Q: What does r²SCAN give for the point defect Ir(i) in beta-Si3N4 (P63/m, no. 176) (most stable geometry for each charge state) (remark: not checked against measurements)?
A: The relaxation volume (charge -1, Fermi level at the valence band top) is 5.2 Å³, the relaxation volume (charge -1, Fermi level at the conduction band bottom) is 2.9 Å³, the slope of the formation energy with tensile biaxial strain in the (001) plane (charge -1, Fermi level at the valence band top) is -63 meV/%, the slope of the formation energy with tensile strain under uniaxial stress along [100] (charge -1, Fermi level at the valence band top, minimum over orientations) is -171 meV/% and the slope of the formation energy with tensile strain under uniaxial stress along [100] (charge -1, Fermi level at the valence band top, maximum over orientations) is 113 meV/%.

Task: estimate the rev-vdW-DF2//r2SCAN+rVV10 result for the reaction MoCl5 → MoCl4* + Cl* at a full inhibitor layer of acetone (bound by acetone → C3H5O* + ½ H2; 4.6 per nm²), less one molecule per cell, on bare Mo(110) (1.54 nm² cell) (remark: not checked against measurements; from a constrained structure, not a true saddle; other bonds change too; the inhibitors move aside, over an unknown barrier).
Answer: transition-state energy (relative to the separated reactants) -3.19 eV and activation barrier (from the adsorbed state) 1.07 eV

Task: estimate the HSE06 on r2SCAN geometries result for a Ga atom (neighbours O at 1.82, 1.86 and 1.93 Å; nearest metal Ga at 3.13 Å; 1.81 Å from the defect) with the most spin in its sphere at an O vacancy (charge +1; the missing O was bonded to 3 Ga; nearest metals Ga at 1.8 Å, Ga at 2.0 Å, Ga at 2.3 Å, Ga at 3.2 Å and Ga at 3.7 Å) in amorphous oxide of Ga and Zn in the atomic ratio 5:1 (remark: a learned potential made the glass; this form is never the stable one in HSE06).
Answer: net s spin on the atom (in its PAW sphere) 0.124 electrons, net p spin on the atom (in its PAW sphere) 0.114 electrons and net d spin on the atom (in its PAW sphere) 0.008 electrons

Task: estimate the RPBE at r2SCAN's lattice result for Ta on Zr's site next to interstitial H in monoclinic ZrO2 (P21/c) (charge 0, C1 symmetry, local vibrational mode: the 3rd highest of 3).
Answer: harmonic wavenumber 999 cm-1